Calculated properties

Within RPBE ΔSCF on r2SCAN+rVV10 geometries, a surface Ti atom (bonded to H and 8 Si, and to B of the adsorbate; level with the adsorbate-free surface's top heavy atom) beside intact adsorbed BH3 on bare C54-phase TiSi$_{2}$(001) (adsorbate coverage of 0.64 per nm²) (remark: its lab check passed, but had no case like this; the thin slab distorts; the surface is metastable, as it has a lower form; its calibration, in a metal, may not carry over; a bond of the surface opens) is found to have a core-level Ti 2p3/2 binding energy (from the Fermi level, calibrated to one measured line) of 453.97 eV.